First-principles data

Formula, Symmetry, System, Theory, Result
Ni5As, C2/m, "(110) surface, 4.1 Å film", PBEsol+DMFT, largest paramagnetic-state d-shell local moment at long times 0.365 μ_B; instantaneous d-shell moment (maximum over sites) 1.033 μ_B; quasiparticle mass renormalisation 2.380
Ti3VAl2C2, #164, -, PBEsol+DMFT, largest paramagnetic-state d-shell local moment at long times 0.145 μ_B; instantaneous d-shell moment (maximum over sites) 1.796 μ_B
MnNiCu2, #139, "(100) surface, 3.5 Å thick", PBEsol+DMFT, largest paramagnetic-state d-shell local moment at long times 3.903 μ_B; instantaneous d-shell moment (maximum over sites) 3.979 μ_B
Co2AgAl, P-6m2, "Mg substituting for Ag, 1 in 9", PBEsol+DMFT, largest paramagnetic-state d-shell local moment at long times 0.473 μ_B; instantaneous d-shell moment (maximum over sites) 1.490 μ_B
Co2Cu2Al, #139, -, PBEsol+DMFT, largest paramagnetic-state d-shell local moment at long times 0.480 μ_B; instantaneous d-shell moment (maximum over sites) 1.423 μ_B; quasiparticle mass renormalisation 1.908
Tb2Fe2CSi2, #12, -, PBEsol+DMFT, largest paramagnetic-state d-shell local moment at long times 0.131 μ_B; instantaneous d-shell moment (maximum over sites) 1.698 μ_B; quasiparticle mass renormalisation 1.177
Rh4Cu5, I4/mmm, -, PBEsol+DMFT, largest paramagnetic-state d-shell local moment at long times 0.202 μ_B; instantaneous d-shell moment (maximum over sites) 1.235 μ_B; quasiparticle mass renormalisation 1.242
Ni5Cu4, #139, "neutral Cu-site vacancy, calculated in a cell of 27 atoms", PBEsol+DMFT, largest paramagnetic-state d-shell local moment at long times 0.391 μ_B; instantaneous d-shell moment (maximum over sites) 1.029 μ_B